Simulation summary

When Ga in place of one Si atom 4.2 Å below the Si-terminated TaSi2(10-12) surface is calculated with rev-vdW-DF2 (remark: this method missed its lab check on pure metals), the formation energy of substitutional Ga at the Si site relative to GaH3(g) − 3/2 H2(g) and Si(s) is -0.98 eV.
We ran rev-vdW-DF2 on [Al(CH3CH(CH2)CH3)2I] adsorbed on the Al3Sc(111) slab with both Al and Sc in its terminating layer (remark: an adsorbate has partly split; some starts fell apart, so it may be short-lived) and found that its d_min(Al_ads-Al_surf) is 2.67 Å, its nearest-neighbour Al_ads–Sc_surf distance is 2.98 Å, its nearest-neighbour H_ads–Sc_surf distance is 2.23 Å, its nearest-neighbour I_ads–Sc_surf distance is 2.95 Å, its nearest-neighbour I_ads–Al_surf distance is 3.02 Å and its longest Al-C bond length in the adsorbate is 2.02 Å.
We ran optB88-vdW//r2SCAN+rVV10 on the reaction C4H10O3P* + H* → C4H10 + HO3P* at a full inhibitor layer of butylphosphonic acid (bound by BuPO3H2 + OH* → PC4H10O3* + H2O; 5.4 per nm²) on amorphous Al2O3 with 7.2 OH per nm² (1.11 nm² cell) (remark: r2SCAN+rVV10 missed its lab check on layers' densities and losses; one patch of a glass that a learned potential made; other bonds change too; the slab has a lower form) and found that its ΔE_rxn (adsorbed products) is -1.15 eV, its reaction energy ΔE, products fully separated is -0.85 eV and its product desorption energy is 0.30 eV.
When an Al atom (bonded to 4 O of the surface) of the adsorbed product of the step O-H* + (O)2AlCl* → (O)3Al* + HCl (earlier: AlCl3 monomer binds at O-H and loses Cl as HCl, then the grafted group loses Cl as HCl to another O-H) on amorphous SiO2 with 4.1 OH per nm² (coverage 0.69 per nm²) is calculated with r2SCAN+rVV10 (remark: one small patch, and a learned potential made the glass; the surface is metastable, as it has a lower form; the product may have lower forms), the smallest r(Al–O) to a substrate atom is 1.72 Å, the distance from Al to the farthest surface O atom bonded to it is 2.11 Å and the height along the surface normal, measured from the adsorbate-free slab's topmost heavy atom is -1.1 Å.
When the reaction [C6H5N]H* + HfCl4 → [C6H5N]HfCl3* + HCl at a full inhibitor layer of aniline (bound by aniline + OH* → C6H6N* + H2O; 2.3 per nm²) on hydroxylated (-111) surface of monoclinic ZrO2, with 4.5 bridging OH groups per nm² (1.33 nm² cell, gas at 10 Pa) is calculated with transition-state theory on r2SCAN+rVV10 (remark: not checked against measurements; a higher saddle may lie on the way; from a constrained structure, not a true saddle; the true top may be higher; with estimated vibrations), the log10 of the site-normalised net rate (s⁻¹) at 150 °C, parallel reactions not considered is 0.0, the log10 of the site-normalised net rate (s⁻¹) at 250 °C, parallel reactions not considered is 2.4 and the log10 of the site-normalised net rate (s⁻¹) at 350 °C, parallel reactions not considered is 2.9.
When an In atom (bonded to 6 O; 3.20 Å from the defect) at an O vacancy holding one H (charge -1; as H on metal; the missing O was bonded to 1 In and 3 Zn; nearest metals In at 1.4 Å, Zn at 2.2 Å, Zn at 2.4 Å, Zn at 3.0 Å and In at 3.2 Å) in am-InGaZnO4 is calculated with DFT-r2SCAN (remark: such values missed their lab check, which had only other elements; a learned potential made the glass; metals trap two of the electrons, and in HSE06 such forms are almost never as stable as charge +1; includes a lasting rearrangement of the glass), the C_Q(¹¹⁵In) is -117 MHz and the η (EFG) is 0.64.
We ran r2SCAN-D4//ωB97X-D3(BJ) on the exchange reaction AlH(CH3)2(g) + AlCl3(g) → AlH(CH3)Cl(g) + Al(CH3)Cl2(g) (remark: not checked against measurements) and found that its enthalpy of reaction at 298 K is -30.8 kJ mol⁻¹.
We ran ωB97M-V//ωB97X-D3(BJ) on the gas-phase dissociative ionization e⁻ + Mg(NEtMe)(OH) → Mg(NEtMe)⁺ (rearranged) + OH + 2 e⁻ (remark: not checked against measurements) and found that its thermochemical threshold at 0 K is 11.28 eV.